Simulation summary

Calculations on a surface N atom (bonded to 2 Si, and to C of the adsorbate; 0.4 Å below the adsorbate-free surface's top heavy atom) beside intact adsorbed CO on beta-Si3N4 (0001) (clean surface) (coverage 0.67 × 10¹⁴ cm⁻²) with r2SCAN ΔSCF on r2SCAN+rVV10 geometries (remark: its lab check passed, but had no case like this; the surface is metastable, as it has a lower form; less sure, as electrons probably drifted into a level that the hole pulls down) yield an EB(N 1s) (adsorbate-free surface E_vac = 0, calibrated to one experimental line) of 404.36 eV, a N 1s chemical shift referenced to the substrate's own N 1s line of 1.73 eV and a core-hole screening contribution to the N 1s BE shift relative to the substrate signal of 0.26 eV.
Calculations on an N atom (in C10H31N5Ta; bonded to 2 C and Ta; one of 4 alike) of reacted Ta(NMe2)5 (turned into C10H31N5Ta (with H from the slab, on O)) on am-SiO2 with a surface OH concentration of 4.1 per nm² (coverage 0.69 × 10¹⁴ cm⁻²) with r2SCAN ΔSCF on r2SCAN+rVV10 geometries (remark: its lab check passed, but had no case like this; one small patch, and a learned potential made the glass; the surface is metastable, as it has a lower form; other products may be lower) yield an EB(N 1s) (adsorbate-free surface E_vac = 0, calibrated to one experimental line) of 402.74 eV.
With HSE06 ΔSCF on r2SCAN+rVV10 geometries, we obtain for a surface N atom (bonded to 2 H and Al, and to Ga of the adsorbate; accepting 2 H bonds from N, donating 2 H bonds to N; 0.1 Å above the adsorbate-free surface's top heavy atom) beside intact adsorbed GaMe3 on AlN(0001) with 75% NH2 and 25% NH3 on the top-layer Al sites (coverage 1.00 × 10¹⁴ cm⁻²) (remark: its lab check passed, but had no case like this; the slab has an unscreened polarization field; the slab's own field lowers the top's lines by roughly 0.55 eV against the substrate's) an EB(N 1s) (adsorbate-free surface E_vac = 0, calibrated to one experimental line) of 401.73 eV and a N 1s chemical shift referenced to the substrate's own N 1s line of 0.97 eV.
With PBEsol ΔSCF on r2SCAN+rVV10 geometries, we obtain for an N atom (in H4NSi3; bonded to 3 Si, and to 2 Ru of the surface) of reacted trisilylamine (split into H4NSi3 (on O and Ru) and 5 × H (on Ru)) on Ru(0001) with a quarter monolayer of atomic oxygen adsorbed at hcp hollows in a (2×2) arrangement (coverage 0.99 × 10¹⁴ cm⁻²) (remark: its lab check passed, but had no case like this; other products may be lower) a N 1s core-level binding energy relative to EF (calibrated against one experimental peak) of 397.58 eV.